Computed values

- 2 QL α-In₂Se₃ film (octahedral sides in, tetrahedral sides out) sheared from AbBcA BaCcB to AbBcA CbAaC stacking order, -2% in-plane biaxial strain, sites labeled bottom to top, uppercase for anions and lowercase for cations: optB86b-vdW (remark: not checked against measurements; a layer's own planes slip at some shifts, so it may keep its form only by symmetry) lattice constant (fixed at the lone layer's with this strain) 3.966 Å, change in the electrostatic potential step (vacuum above minus below) -52.0 mV, switchable 2D polarization (half the magnitude of the change in the vertical dipole per area) 0.230 pC/m
- 5-monolayer-thick MoS₂ film stacked AbA/BcB/AbA/BcB/AbA, stacking order: bottom → top, anions: uppercase: r2SCAN+rVV10 lattice constant (fixed at the lone layer's) 3.171 Å, electrostatic potential step (vacuum above minus below) 0.0 mV, out-of-plane 2D polarization (positive upward) 0.000 pC/m
- R-type 2L-BN in a sliding-induced stacking transition from Ab Bc to Ab Ca, under 4 GPa of vertical compressive stress, atomic planes lettered upward, capitals mark anions: r2SCAN+rVV10 (remark: not checked against measurements) lattice constant (fixed at the lone layer's) 2.498 Å, change in the electrostatic potential step (vacuum above minus below) -421.9 mV, switchable 2D polarization (half the magnitude of the change in the vertical dipole per area) 1.868 pC/m, sliding barrier 9.29 meV per unit cell, sliding barrier per area 1.719 meV/Å², peak interlayer shear stress 592 MPa
- 5-layer stack of WS2 in AbA BcB AbA BcB CaC stacking, stacking order: bottom → top, anions: uppercase: rev-vdW-DF2 (remark: not checked against measurements) lattice constant (fixed at the lone layer's) 3.170 Å, interlayer binding energy (per interface) 22.54 meV/Å², electrostatic potential step (vacuum above minus below) -122.1 mV, out-of-plane 2D polarization (positive upward) -1.081 pC/m
- 4-layer WSe₂ with AbA BcB AbA BcB stacking, stacking order: bottom → top, anions: uppercase: optB86b-vdW (remark: not checked against measurements) lattice constant (fixed at the lone layer's) 3.297 Å, interlayer binding energy (per interface) 24.79 meV/Å², electrostatic potential step (vacuum above minus below) -50.5 mV, out-of-plane 2D polarization (positive upward) -0.447 pC/m
- bilayer of α-In2Se3-type Ga2Se3 (fourfold side up) on α-In2Se3-type Ga2Se3 (fourfold side down) sliding from AbBcA BcAaB to AbBcA CaBbC stacking, stacking order: bottom → top, anions: uppercase: rev-vdW-DF2 (remark: not checked against measurements) lattice constant (fixed at the lone layer's) 3.808 Å
- a 5-layer stack of GaS in AbbA BccB CaaC AbbA BccB stacking, sites lettered from the bottom, anions in capitals: LDA (remark: not checked against measurements) lattice constant (fixed at the lone layer's) 3.532 Å, electrostatic potential step (vacuum above minus below) -91.3 mV, out-of-plane 2D polarization (positive upward) -0.808 pC/m